Simulation summary

We ran HSE06 on the complex formed by strontium replacing hafnium and tungsten replacing hafnium (Sr_Hf–W_Hf) in monoclinic HfO2 and found that its metastable donor level (1+/0) above Ev is 0.73 eV and its metastable donor level (1+/0) below Ec is 4.96 eV.